a 2-atom Ta cluster on Co(0001), lowest flat-lying form by RPBE -> r_min(Ta-Ta) within the cluster 3.04 Å, d_min(Co_surf) 2.26 Å, Q_Bader of the cluster 1.22 e, total Hirshfeld spin moment of the cluster 1.0 μ_B, cluster adhesion energy referenced to the unrelaxed gas-phase cluster in its supported shape (positive means bound) 9.80 eV